Simulation summary

## UNi₄Sn (space group F4̄3m)
GGA-PBEsol results
remark: without LO-TO splitting
highest-frequency Γ mode without LO–TO splitting: 329 1/cm

## vanadium(IV) sulfide (VS₂) (space group Pa3̄), spins parallel
HSE results
maximum atom-resolved spin moment: 2.537 μ_B